Relaxed structures from a DFT study of interstitial Ni at the threading edge (a-type) dislocation in GaN (P63mc)

They can include metastable forms and reference structures, such as a clean host or a free molecule. Learned potentials proposed many of the starting structures, and made any amorphous part.

The defect in the perfect supercell (Ga336N336Ni, charge +1, net moment 1 μB), relaxed in r2SCAN:
673
Lattice="17.5099 -19.2996 0 20.6935 19.2996 0 0 0 10.3674" pbc="T T T"
Ni 17.507 -19.163 1.62
N 17.509 -17.341 1.91
N 15.904 -14.681 1.949
N 19.113 -14.681 1.949
N 22.299 -14.689 1.948
N 11.134 -11.939 1.946
N 14.317 -11.935 1.947
N 17.508 -11.936 1.946
N 20.699 -11.934 1.946
N 23.882 -11.938 1.946
N 9.547 -9.186 1.946
N 12.729 -9.183 1.946
N 15.915 -9.183 1.946
N 19.101 -9.183 1.945
N 22.287 -9.183 1.945
N 25.47 -9.185 1.945
N 7.957 -6.432 1.946
N 11.14 -6.429 1.946
N 14.324 -6.429 1.945
N 17.508 -6.428 1.945
N 20.693 -6.428 1.945
N 23.877 -6.429 1.945
N 27.059 -6.43 1.945
N 30.242 -6.433 1.946
N 6.368 -3.677 1.948
N 9.55 -3.674 1.946
N 12.733 -3.673 1.945
N 15.916 -3.673 1.945
N 19.1 -3.673 1.944
N 22.284 -3.673 1.945
N 25.467 -3.674 1.945
N 28.649 -3.675 1.946
N 31.831 -3.678 1.948
N 1.615 -0.968 1.945
N 36.583 -0.97 1.944
N 7.961 -0.916 1.948
N 11.143 -0.917 1.946
N 14.326 -0.917 1.945
N 17.508 -0.917 1.944
N 20.691 -0.917 1.944
N 23.874 -0.917 1.945
N 27.057 -0.917 1.946
N 30.238 -0.917 1.948
N 6.388 1.846 1.948
N 9.559 1.842 1.946
N 12.736 1.84 1.945
N 15.918 1.839 1.944
N 19.1 1.839 1.944
N 22.282 1.839 1.945
N 25.463 1.839 1.945
N 28.641 1.841 1.946
N 31.811 1.846 1.948
N 3.24 1.867 1.948
N 34.959 1.867 1.949
N 7.964 4.601 1.947
N 11.144 4.598 1.946
N 14.326 4.595 1.945
N 17.508 4.594 1.945
N 20.691 4.594 1.945
N 23.874 4.595 1.945
N 27.056 4.596 1.946
N 30.236 4.6 1.948
N 33.411 4.61 1.949
N 15.916 7.349 1.945
N 19.099 7.348 1.945
N 22.283 7.348 1.946
N 25.466 7.35 1.946
N 9.552 7.356 1.946
N 12.734 7.353 1.945
N 28.648 7.354 1.946
N 11.142 10.111 1.945
N 14.323 10.106 1.946
N 17.506 10.1 1.946
N 20.691 10.101 1.947
N 23.877 10.101 1.946
N 27.059 10.108 1.946
N 19.095 12.845 1.947
N 22.287 12.846 1.948
N 15.913 12.858 1.947
N 25.47 12.859 1.947
N 17.501 15.605 1.949
N 20.691 15.566 1.947
N 23.881 15.606 1.949
N 4.778 -0.918 1.952
N 33.422 -0.919 1.952
Ga 14.304 -15.585 2.592
Ga 20.713 -15.584 2.591
Ga 17.509 -15.545 2.599
Ga 12.723 -12.849 2.587
Ga 15.909 -12.837 2.587
Ga 19.108 -12.836 2.586
Ga 22.294 -12.848 2.587
Ga 11.138 -10.101 2.585
Ga 14.321 -10.095 2.585
Ga 17.509 -10.094 2.585
Ga 20.696 -10.094 2.585
Ga 23.879 -10.099 2.585
Ga 27.06 -10.106 2.584
Ga 28.648 -7.352 2.584
Ga 9.551 -7.349 2.585
Ga 12.733 -7.345 2.584
Ga 15.917 -7.343 2.584
Ga 19.101 -7.343 2.584
Ga 22.285 -7.344 2.584
Ga 25.467 -7.347 2.584
Ga 4.788 -4.61 2.588
Ga 7.964 -4.596 2.586
Ga 11.144 -4.592 2.585
Ga 14.326 -4.59 2.584
Ga 17.509 -4.59 2.583
Ga 20.692 -4.59 2.583
Ga 23.874 -4.591 2.584
Ga 27.055 -4.594 2.584
Ga 30.235 -4.598 2.586
Ga 3.22 -1.874 2.598
Ga 34.978 -1.875 2.598
Ga 6.381 -1.843 2.588
Ga 9.557 -1.837 2.586
Ga 12.736 -1.836 2.584
Ga 15.918 -1.835 2.583
Ga 19.1 -1.835 2.583
Ga 22.282 -1.836 2.583
Ga 25.463 -1.837 2.584
Ga 28.643 -1.839 2.586
Ga 31.818 -1.844 2.588
Ga 4.825 0.921 2.592
Ga 7.978 0.921 2.587
Ga 11.15 0.921 2.585
Ga 14.328 0.92 2.584
Ga 17.509 0.92 2.583
Ga 20.69 0.92 2.583
Ga 23.871 0.92 2.584
Ga 27.05 0.92 2.585
Ga 30.222 0.92 2.588
Ga 33.375 0.92 2.593
Ga 6.379 3.687 2.589
Ga 9.557 3.68 2.585
Ga 12.736 3.677 2.584
Ga 15.917 3.676 2.584
Ga 19.099 3.675 2.583
Ga 22.282 3.675 2.584
Ga 25.463 3.676 2.584
Ga 28.643 3.679 2.586
Ga 31.821 3.685 2.589
Ga 7.963 6.441 2.585
Ga 11.143 6.435 2.584
Ga 14.324 6.431 2.584
Ga 17.507 6.43 2.584
Ga 20.691 6.429 2.584
Ga 23.874 6.43 2.584
Ga 27.057 6.433 2.585
Ga 30.237 6.439 2.586
Ga 12.731 9.189 2.584
Ga 15.912 9.183 2.585
Ga 19.098 9.182 2.585
Ga 22.284 9.182 2.585
Ga 25.469 9.185 2.585
Ga 28.651 9.191 2.585
Ga 14.318 11.94 2.585
Ga 17.5 11.931 2.587
Ga 20.691 11.931 2.588
Ga 23.883 11.932 2.587
Ga 27.064 11.942 2.586
Ga 15.901 14.688 2.588
Ga 19.082 14.666 2.59
Ga 22.3 14.667 2.59
Ga 1.773 0.968 2.714
Ga 36.425 0.966 2.715
Ga 20.691 17.315 2.677
N 14.319 -15.615 4.543
N 17.508 -15.609 4.545
N 20.698 -15.614 4.542
N 12.73 -12.858 4.54
N 15.915 -12.855 4.539
N 19.102 -12.855 4.538
N 22.286 -12.857 4.539
N 11.14 -10.104 4.538
N 14.324 -10.101 4.538
N 17.508 -10.101 4.538
N 20.693 -10.101 4.538
N 23.877 -10.103 4.537
N 27.059 -10.107 4.537
N 28.649 -7.351 4.537
N 9.55 -7.349 4.538
N 12.733 -7.347 4.537
N 15.916 -7.346 4.537
N 19.1 -7.346 4.537
N 22.284 -7.347 4.537
N 25.467 -7.349 4.537
N 4.777 -4.598 4.54
N 7.959 -4.594 4.539
N 11.142 -4.592 4.537
N 14.325 -4.591 4.537
N 17.508 -4.591 4.536
N 20.692 -4.591 4.536
N 23.875 -4.592 4.537
N 27.058 -4.593 4.537
N 30.24 -4.595 4.539
N 3.186 -1.841 4.544
N 6.369 -1.838 4.54
N 9.552 -1.837 4.538
N 12.734 -1.836 4.537
N 15.917 -1.836 4.536
N 19.1 -1.836 4.536
N 22.283 -1.836 4.536
N 25.466 -1.836 4.537
N 28.648 -1.837 4.538
N 31.83 -1.839 4.54
N 35.013 -1.842 4.544
N 4.783 0.922 4.544
N 7.964 0.92 4.54
N 11.144 0.92 4.538
N 14.326 0.92 4.537
N 17.508 0.92 4.536
N 20.691 0.92 4.536
N 23.874 0.92 4.537
N 27.055 0.92 4.538
N 30.236 0.92 4.54
N 33.416 0.922 4.544
N 6.369 3.68 4.542
N 9.551 3.678 4.538
N 12.733 3.677 4.537
N 15.916 3.677 4.537
N 19.1 3.676 4.536
N 22.283 3.676 4.537
N 25.466 3.677 4.537
N 28.649 3.677 4.539
N 31.831 3.68 4.542
N 7.959 6.437 4.538
N 11.141 6.435 4.537
N 14.324 6.433 4.537
N 17.507 6.432 4.537
N 20.691 6.432 4.537
N 23.875 6.433 4.537
N 27.059 6.434 4.538
N 30.241 6.436 4.539
N 12.731 9.19 4.537
N 15.914 9.188 4.538
N 19.099 9.188 4.538
N 22.284 9.188 4.538
N 25.469 9.189 4.538
N 28.651 9.192 4.538
N 14.321 11.945 4.538
N 17.504 11.942 4.54
N 20.691 11.943 4.541
N 23.878 11.943 4.54
N 27.061 11.947 4.539
N 15.912 14.701 4.54
N 19.096 14.696 4.542
N 22.286 14.696 4.542
N 1.614 0.93 4.602
N 36.586 0.929 4.603
N 20.691 17.442 4.584
Ga 17.508 -17.438 5.188
Ga 15.906 -14.685 5.18
Ga 19.11 -14.685 5.18
Ga 22.296 -14.689 5.182
Ga 11.135 -11.939 5.178
Ga 14.32 -11.934 5.179
Ga 17.508 -11.934 5.178
Ga 20.697 -11.934 5.178
Ga 23.882 -11.938 5.178
Ga 9.548 -9.187 5.177
Ga 12.731 -9.182 5.177
Ga 15.916 -9.181 5.177
Ga 19.101 -9.181 5.176
Ga 22.286 -9.182 5.176
Ga 25.469 -9.185 5.176
Ga 7.959 -6.433 5.177
Ga 11.142 -6.429 5.176
Ga 14.325 -6.427 5.176
Ga 17.509 -6.427 5.176
Ga 20.692 -6.427 5.176
Ga 23.876 -6.428 5.176
Ga 27.058 -6.431 5.176
Ga 30.239 -6.435 5.177
Ga 6.371 -3.678 5.179
Ga 9.553 -3.675 5.177
Ga 12.735 -3.673 5.176
Ga 15.917 -3.672 5.175
Ga 19.1 -3.672 5.175
Ga 22.283 -3.673 5.175
Ga 25.465 -3.674 5.176
Ga 28.646 -3.676 5.177
Ga 31.828 -3.68 5.179
Ga 1.603 -0.933 5.197
Ga 4.787 -0.917 5.182
Ga 7.966 -0.918 5.179
Ga 11.146 -0.917 5.177
Ga 14.327 -0.917 5.176
Ga 17.509 -0.917 5.175
Ga 20.691 -0.917 5.175
Ga 23.873 -0.917 5.176
Ga 27.054 -0.918 5.177
Ga 30.234 -0.919 5.179
Ga 33.412 -0.918 5.183
Ga 36.596 -0.934 5.198
Ga 6.383 1.845 5.183
Ga 9.558 1.842 5.178
Ga 12.737 1.84 5.176
Ga 15.918 1.839 5.175
Ga 19.1 1.838 5.175
Ga 22.281 1.838 5.176
Ga 25.462 1.839 5.176
Ga 28.641 1.841 5.178
Ga 31.817 1.844 5.184
Ga 3.224 1.865 5.215
Ga 34.975 1.865 5.216
Ga 7.965 4.602 5.178
Ga 11.145 4.598 5.177
Ga 14.326 4.595 5.176
Ga 17.508 4.594 5.176
Ga 20.691 4.593 5.176
Ga 23.873 4.594 5.176
Ga 27.055 4.596 5.177
Ga 30.235 4.6 5.179
Ga 33.414 4.61 5.182
Ga 15.916 7.349 5.176
Ga 19.099 7.348 5.176
Ga 22.283 7.348 5.176
Ga 25.466 7.35 5.177
Ga 9.553 7.356 5.177
Ga 12.734 7.352 5.176
Ga 28.648 7.354 5.177
Ga 11.141 10.11 5.176
Ga 14.322 10.106 5.177
Ga 17.505 10.101 5.178
Ga 20.691 10.1 5.178
Ga 23.877 10.102 5.178
Ga 27.059 10.107 5.177
Ga 19.096 12.85 5.181
Ga 15.911 12.858 5.179
Ga 22.287 12.851 5.181
Ga 25.471 12.86 5.179
Ga 17.501 15.609 5.182
Ga 20.691 15.583 5.204
Ga 23.882 15.61 5.182
N 17.508 -17.452 7.136
N 15.907 -14.693 7.129
N 19.109 -14.693 7.128
N 22.289 -14.697 7.134
N 11.137 -11.942 7.131
N 14.321 -11.94 7.131
N 17.508 -11.94 7.131
N 20.695 -11.939 7.131
N 23.879 -11.941 7.13
N 9.547 -9.187 7.13
N 12.731 -9.185 7.13
N 15.916 -9.185 7.129
N 19.101 -9.185 7.129
N 22.286 -9.184 7.129
N 25.469 -9.186 7.129
N 7.957 -6.432 7.13
N 11.14 -6.43 7.129
N 14.324 -6.429 7.129
N 17.508 -6.429 7.128
N 20.692 -6.429 7.128
N 23.876 -6.429 7.129
N 27.059 -6.431 7.129
N 30.242 -6.433 7.13
N 6.366 -3.675 7.132
N 9.549 -3.674 7.13
N 12.733 -3.673 7.129
N 15.916 -3.673 7.128
N 19.1 -3.673 7.128
N 22.284 -3.673 7.128
N 25.467 -3.674 7.129
N 28.65 -3.675 7.13
N 31.833 -3.676 7.132
N 1.594 -0.923 7.14
N 4.779 -0.915 7.133
N 7.96 -0.917 7.132
N 11.142 -0.917 7.13
N 14.325 -0.917 7.128
N 17.508 -0.917 7.128
N 20.691 -0.917 7.128
N 23.875 -0.917 7.128
N 27.057 -0.917 7.13
N 30.24 -0.918 7.132
N 33.42 -0.916 7.133
N 36.605 -0.924 7.141
N 6.372 1.842 7.135
N 9.553 1.841 7.131
N 12.735 1.84 7.129
N 15.917 1.839 7.128
N 19.1 1.839 7.128
N 22.282 1.839 7.128
N 25.465 1.839 7.129
N 28.647 1.84 7.131
N 31.828 1.841 7.135
N 3.198 1.85 7.149
N 7.961 4.599 7.131
N 11.143 4.597 7.129
N 14.325 4.596 7.129
N 17.508 4.595 7.128
N 20.691 4.595 7.128
N 23.874 4.595 7.129
N 27.057 4.596 7.13
N 30.239 4.598 7.132
N 33.421 4.602 7.135
N 9.551 7.355 7.13
N 12.733 7.353 7.129
N 15.916 7.351 7.129
N 19.099 7.35 7.129
N 22.283 7.35 7.129
N 25.466 7.351 7.13
N 28.649 7.354 7.13
N 11.142 10.111 7.129
N 14.324 10.108 7.13
N 17.507 10.105 7.13
N 20.691 10.105 7.131
N 23.876 10.106 7.13
N 27.058 10.109 7.13
N 15.915 12.863 7.131
N 19.098 12.859 7.133
N 22.285 12.86 7.133
N 25.468 12.864 7.131
N 17.506 15.617 7.132
N 20.691 15.607 7.143
N 23.877 15.618 7.132
N 35.002 1.85 7.151
Ga 17.508 -15.593 7.747
Ga 14.316 -15.606 7.779
Ga 20.7 -15.605 7.779
Ga 12.728 -12.855 7.771
Ga 22.289 -12.854 7.77
Ga 15.913 -12.849 7.77
Ga 19.104 -12.849 7.769
Ga 11.139 -10.103 7.769
Ga 14.323 -10.098 7.769
Ga 17.509 -10.097 7.768
Ga 20.694 -10.098 7.768
Ga 23.878 -10.101 7.768
Ga 27.06 -10.106 7.768
Ga 28.648 -7.352 7.768
Ga 9.55 -7.35 7.769
Ga 12.733 -7.346 7.768
Ga 15.917 -7.344 7.768
Ga 19.101 -7.344 7.768
Ga 22.285 -7.345 7.768
Ga 25.467 -7.348 7.768
Ga 4.781 -4.602 7.771
Ga 7.962 -4.595 7.769
Ga 11.144 -4.592 7.768
Ga 14.326 -4.591 7.768
Ga 17.509 -4.59 7.767
Ga 20.692 -4.59 7.767
Ga 23.874 -4.591 7.767
Ga 27.056 -4.594 7.768
Ga 30.237 -4.597 7.769
Ga 3.198 -1.847 7.763
Ga 6.375 -1.839 7.771
Ga 9.555 -1.837 7.769
Ga 12.736 -1.836 7.768
Ga 15.918 -1.835 7.767
Ga 19.1 -1.835 7.767
Ga 22.282 -1.836 7.767
Ga 25.464 -1.836 7.768
Ga 28.644 -1.838 7.769
Ga 31.824 -1.84 7.771
Ga 35.001 -1.848 7.763
Ga 1.603 0.925 7.752
Ga 4.791 0.921 7.779
Ga 7.968 0.921 7.771
Ga 11.147 0.921 7.768
Ga 14.327 0.921 7.767
Ga 17.509 0.92 7.767
Ga 20.691 0.92 7.767
Ga 23.872 0.92 7.768
Ga 27.053 0.92 7.769
Ga 30.232 0.92 7.771
Ga 33.409 0.92 7.78
Ga 36.598 0.925 7.753
Ga 6.374 3.683 7.771
Ga 9.554 3.68 7.769
Ga 12.735 3.677 7.768
Ga 15.917 3.676 7.767
Ga 19.099 3.675 7.767
Ga 22.282 3.676 7.767
Ga 25.464 3.676 7.768
Ga 28.646 3.678 7.77
Ga 31.827 3.682 7.772
Ga 7.962 6.439 7.769
Ga 11.143 6.435 7.768
Ga 14.324 6.432 7.768
Ga 17.507 6.431 7.768
Ga 20.691 6.43 7.768
Ga 23.874 6.431 7.768
Ga 27.057 6.433 7.769
Ga 30.239 6.438 7.769
Ga 12.731 9.189 7.768
Ga 15.914 9.186 7.768
Ga 19.098 9.185 7.769
Ga 22.284 9.185 7.769
Ga 25.468 9.187 7.769
Ga 28.651 9.191 7.769
Ga 14.32 11.943 7.769
Ga 17.503 11.938 7.77
Ga 20.691 11.938 7.771
Ga 23.879 11.939 7.77
Ga 27.062 11.944 7.769
Ga 15.908 14.696 7.77
Ga 19.092 14.69 7.776
Ga 22.29 14.69 7.776
Ga 20.692 17.446 7.758
N 14.322 -15.614 9.732
N 17.508 -15.574 9.696
N 20.695 -15.613 9.732
N 12.73 -12.859 9.723
N 15.913 -12.851 9.723
N 19.103 -12.85 9.722
N 22.286 -12.858 9.723
N 11.14 -10.104 9.722
N 14.323 -10.1 9.721
N 17.508 -10.1 9.721
N 20.694 -10.099 9.721
N 23.877 -10.103 9.721
N 27.059 -10.107 9.721
N 28.649 -7.351 9.721
N 9.55 -7.35 9.721
N 12.732 -7.347 9.721
N 15.916 -7.346 9.721
N 19.1 -7.346 9.72
N 22.284 -7.346 9.72
N 25.467 -7.349 9.721
N 4.779 -4.6 9.724
N 7.96 -4.594 9.722
N 11.142 -4.592 9.721
N 14.325 -4.591 9.72
N 17.508 -4.591 9.72
N 20.692 -4.591 9.72
N 23.875 -4.592 9.72
N 27.058 -4.593 9.721
N 30.239 -4.596 9.722
N 34.997 -1.851 9.715
N 3.202 -1.85 9.715
N 6.371 -1.838 9.725
N 9.552 -1.837 9.722
N 12.734 -1.836 9.721
N 15.917 -1.835 9.72
N 19.1 -1.835 9.72
N 22.283 -1.836 9.72
N 25.465 -1.836 9.721
N 28.647 -1.837 9.722
N 31.828 -1.839 9.725
N 1.606 0.928 9.704
N 4.782 0.92 9.732
N 7.963 0.921 9.723
N 11.144 0.92 9.721
N 14.326 0.92 9.72
N 17.508 0.92 9.72
N 20.691 0.92 9.72
N 23.874 0.92 9.72
N 27.056 0.92 9.721
N 30.237 0.92 9.723
N 33.418 0.92 9.732
N 36.595 0.927 9.706
N 6.369 3.681 9.725
N 9.551 3.678 9.722
N 12.733 3.677 9.721
N 15.916 3.677 9.72
N 19.1 3.676 9.72
N 22.283 3.676 9.72
N 25.466 3.677 9.721
N 28.649 3.678 9.723
N 31.831 3.68 9.725
N 7.959 6.437 9.722
N 11.141 6.435 9.721
N 14.324 6.433 9.72
N 17.507 6.432 9.72
N 20.691 6.432 9.721
N 23.875 6.433 9.721
N 27.059 6.434 9.722
N 30.241 6.436 9.723
N 12.731 9.19 9.721
N 15.914 9.188 9.721
N 19.099 9.188 9.722
N 22.284 9.188 9.722
N 25.469 9.188 9.722
N 28.651 9.191 9.722
N 14.321 11.945 9.722
N 17.504 11.942 9.723
N 20.691 11.943 9.724
N 23.878 11.942 9.723
N 27.062 11.946 9.722
N 15.91 14.699 9.723
N 19.095 14.695 9.729
N 22.288 14.696 9.729
N 20.692 17.439 9.708
Ga 17.509 -17.397 10.263
Ga 1.615 -0.941 10.305
Ga 36.584 -0.943 10.304
Ga 15.907 -14.679 10.361
Ga 19.109 -14.679 10.361
Ga 22.295 -14.691 10.362
Ga 11.135 -11.939 10.361
Ga 14.318 -11.932 10.361
Ga 17.508 -11.932 10.36
Ga 20.699 -11.932 10.36
Ga 23.882 -11.938 10.36
Ga 9.548 -9.187 10.36
Ga 12.73 -9.182 10.36
Ga 15.915 -9.18 10.36
Ga 19.102 -9.18 10.36
Ga 22.287 -9.181 10.36
Ga 25.469 -9.185 10.36
Ga 7.96 -6.433 10.361
Ga 11.141 -6.429 10.36
Ga 14.325 -6.427 10.359
Ga 17.509 -6.426 10.359
Ga 20.693 -6.427 10.359
Ga 23.876 -6.428 10.359
Ga 27.058 -6.431 10.36
Ga 30.239 -6.435 10.36
Ga 6.372 -3.679 10.361
Ga 9.553 -3.675 10.36
Ga 12.735 -3.673 10.359
Ga 15.917 -3.672 10.359
Ga 19.1 -3.672 10.359
Ga 22.283 -3.672 10.359
Ga 25.465 -3.674 10.359
Ga 28.646 -3.676 10.36
Ga 31.827 -3.68 10.361
Ga 4.788 -0.919 10.363
Ga 7.966 -0.917 10.361
Ga 11.146 -0.917 10.36
Ga 14.327 -0.917 10.359
Ga 17.509 -0.917 10.359
Ga 20.691 -0.917 10.359
Ga 23.873 -0.917 10.359
Ga 27.054 -0.918 10.36
Ga 30.233 -0.918 10.361
Ga 33.411 -0.92 10.363
Ga 3.196 1.848 10.353
Ga 6.381 1.845 10.362
Ga 9.558 1.842 10.36
Ga 12.737 1.84 10.359
Ga 15.918 1.839 10.359
Ga 19.1 1.838 10.359
Ga 22.281 1.838 10.359
Ga 25.462 1.839 10.36
Ga 28.642 1.84 10.361
Ga 31.819 1.844 10.362
Ga 35.005 1.847 10.354
Ga 7.965 4.602 10.361
Ga 11.145 4.598 10.36
Ga 14.326 4.595 10.359
Ga 17.508 4.594 10.359
Ga 20.691 4.593 10.359
Ga 23.873 4.594 10.36
Ga 27.055 4.596 10.36
Ga 30.235 4.6 10.362
Ga 33.415 4.608 10.363
Ga 15.915 7.349 10.36
Ga 19.099 7.347 10.36
Ga 22.283 7.348 10.36
Ga 25.466 7.35 10.36
Ga 9.553 7.356 10.36
Ga 12.734 7.352 10.36
Ga 28.648 7.354 10.361
Ga 11.141 10.11 10.36
Ga 14.322 10.105 10.36
Ga 17.505 10.101 10.36
Ga 20.691 10.1 10.361
Ga 23.877 10.101 10.361
Ga 27.06 10.107 10.36
Ga 15.911 12.857 10.361
Ga 19.096 12.85 10.362
Ga 22.286 12.851 10.362
Ga 25.471 12.858 10.361
Ga 17.499 15.607 10.362
Ga 20.691 15.602 10.355
Ga 23.884 15.609 10.362
